First-principles data

HSE06 gives the Zn_Al-Ge_Al complex in wurtzite aluminium nitride (charge -1, spin 1/2, about C1 symmetry, nucleus: Al with 4 N at 1.89 to 1.90 Å, 5.22 Å from the atom with the most spin) (remark: this charge is never the stable one; the isotropic part lacks core polarization) an isotropic ²⁷Al hyperfine coupling a of 13.7 MHz and an axial ²⁷Al hyperfine coupling b (A∥ = a + 2b) of 0.45 MHz.